We ran DFT-LDA on NbK7As4 (Pmn21, no. 31) (remark: doubtful: it includes the strain energy of another functional's geometry) and found that its E_f is -0.56 eV atom⁻¹.
When W8Nb3Ta5 (Cmm2, no. 35) is calculated with DFT (PBEsol), the E_f is -0.06 eV atom⁻¹.
When SrMg2Au (Cmcm) is calculated with DFT (PBEsol), the E_f is -0.48 eV atom⁻¹.
We ran rVV10 on Al4Mo2Sc (I4/mmm, no. 139) (remark: doubtful: it includes the strain energy of another functional's geometry) and found that its E_f is -0.35 eV atom⁻¹.
When Co3AlSi5 (C2/c) is calculated with r2SCAN meta-GGA, the E_f is -0.39 eV atom⁻¹.
When Ni2ZrSc (Fm-3m, no. 225) is calculated with DFT (PBEsol), the E_f is -0.43 eV atom⁻¹.
When HgKCsTe (P4222, no. 93) is calculated with WC (remark: doubtful: it includes the strain energy of another functional's geometry), the E_f is -0.72 eV atom⁻¹.
We ran HSE06 hybrid DFT on GaRbF3 (P-1, no. 2) (remark: doubtful: it includes the strain energy of another functional's geometry) and found that its E_f is -2.69 eV atom⁻¹.
When BaCaAs2 (P-6m2) is calculated with DFT-LDA (remark: doubtful: it includes the strain energy of another functional's geometry), the E_f is -1.08 eV atom⁻¹.
We ran PET-OMat-S (machine-learned potential) on Co4TaNb2TiSi4 (Pmm2, no. 25) and found that its E_f is -0.35 eV atom⁻¹.
When Y3Cu (P4/mmm) is calculated with MACE-MPA-0 (machine-learned potential), the E_f is -0.09 eV atom⁻¹.
When AgAsO3 (R-3, no. 148) is calculated with r2SCAN meta-GGA (remark: doubtful: it includes the strain energy of another functional's geometry), the E_f is -1.03 eV atom⁻¹.